| Compound | Symmetry | System | Method | Remark | Result |
|---|---|---|---|---|---|
| InAlP₂ | P4̄m2, #115 | W dopant on an Al site | r²SCAN with HSE06 band edges | a charge may not be stable | most positive stable charge state 2 e |
| BiSbTe₃ | P2/m, #10 | interstitial P, ordered alloy | DFT-HSE06 | a lower state may be missing; a charge may not be stable; a further charge may be stable; this method missed its lab check | most positive stable charge state 3 e; lower end of the stable charge-state range -1 e |
| zinc blende ZnSe | - | Mo dopant on a Zn site | DD-RSH-CAM | - | most positive stable charge state 2 e; lower end of the stable charge-state range -1 e |
| GaAl₃P₄ | P4̄3m, #215 | interstitial Li, ordered alloy | r²SCAN with HSE06 band edges | a lower state may be missing | most positive stable charge state 1 e; lower end of the stable charge-state range 0.00 e |
| m-hafnia | - | Zr dopant on a Hf site | DD-RSH-CAM | a further charge may be stable | most positive stable charge state 0.00 e |
| α-Al2O3 | R-3c | As on O's site | DD-RSH-CAM | a further charge may be stable; the carriers may be the host's own; a charge may not be stable; this method missed its lab check | most positive stable charge state 6 e |
| rhombohedral Bi2Se3 | R-3m | P on Se's site, on the 6c site with 3 Bi neighbours at a mean 2.85 Å | r²SCAN+rVV10 with HSE06 band edges | a further charge may be stable; a charge may not be stable; this method missed its lab check | most positive stable charge state 5 e; lower end of the stable charge-state range -1 e |
| ZnTe | F-43m | Er on Zn's site | DD-RSH-CAM | the carriers may be the host's own; this method missed its lab check | most positive stable charge state 1 e |
| cubic lanthana | Ia3̄, #206 | B dopant on an O site | DFT-HSE06 | a further charge may be stable | most positive stable charge state 5 e |
| Al7BN8 | Cm | Sr on B's site, an ordered alloy | DFT-HSE06 | not checked against measurements | most positive stable charge state 1 e; lower end of the stable charge-state range -1 e |
| tetragonal BTO | P4mm, #99 | Mn dopant on a Ba site | DD-RSH-CAM | the perfect host is probably unstable at 0 K; a charge may not be stable; the carriers may be the host's own; this method missed its lab check | most positive stable charge state 2 e |
| Ge₄SeS₃ | P1̄, #2 | interstitial Ni, ordered alloy | r²SCAN+rVV10 with HSE06 band edges | a lower state may be missing; a charge may not be stable | most positive stable charge state 2 e; lower end of the stable charge-state range -2 e |
| In₃AlAs₄ | P4̄3m, #215 | interstitial K, ordered alloy | DD-RSH-CAM | a lower state may be missing; this method missed its lab check | most positive stable charge state 1 e; lower end of the stable charge-state range 0.00 e |
| Mg₃CdTe₄ | P4̄3m, #215 | C dopant on a Mg site, ordered alloy | r²SCAN+rVV10 with HSE06 band edges | - | most positive stable charge state 2 e |
| tetragonal germania | - | Nb dopant on a Ge site | r²SCAN with HSE06 band edges | a further charge may be stable; this method missed its lab check | most positive stable charge state 1 e; lower end of the stable charge-state range 0.00 e |
| monoclinic As2Se3 | P21/c | Pd on As's site, on the 4e site with 3 Se neighbours at a mean 2.42 Å | DD-RSH-CAM | - | most positive stable charge state 1 e |
| orthorhombic antimony sulfide | - | interstitial Ru | DFT-HSE06 | a lower state may be missing; a charge may not be stable; this method missed its lab check | most positive stable charge state 6 e |
| rhombohedral lithium niobate | R3c, #161 | Cu dopant on a Nb site | r²SCAN with HSE06 band edges | a further charge may be stable; this method missed its lab check | most positive stable charge state 3 e; lower end of the stable charge-state range -4 e |
| inverse spinel zinc orthostannate | P4₁22, #91 | Pd dopant on a Sn site | DD-RSH-CAM | the carriers may be the host's own; a charge may not be stable | most positive stable charge state 2 e |
| α-bismuth telluride | - | interstitial P | DFT-HSE06 | a lower state may be missing; a further charge may be stable; this method missed its lab check | most positive stable charge state 3 e; lower end of the stable charge-state range -1 e |
| single P-for-Se substitution in a freestanding 2H-WSe₂ monolayer strained in plane to εxx = εyy = +4% | - | - | dielectric-dependent range-separated hybrid r²SCAN | a charge is only barely stable | maximum stable charge state 1 e; lowest accessible stable charge state q -1 e |
| HfZrO4 | P-1 | interstitial Au, an ordered alloy | DFT-HSE06 | a further charge may be stable; a lower state may be missing; the carriers may be the host's own; this method missed its lab check | most positive stable charge state 3 e |
| galena (lead(II) sulfide) | Fm3̄m, #225 | interstitial Mo | r²SCAN+rVV10 with HSE06 band edges | a lower state may be missing; a further charge may be stable; this method missed its lab check | most positive stable charge state 4 e; lower end of the stable charge-state range 0.00 e |
| cubic BAs | F-43m | Li on B's site | DD-RSH-CAM | - | most positive stable charge state 1 e; lower end of the stable charge-state range -2 e |